Calculated properties

hexagonal WO3(11-20) surface (P6/mmm), film thickness 12.4 Å / MACE-MPA-0 (machine-learned potential) / surface energy γ 1.33 J m-2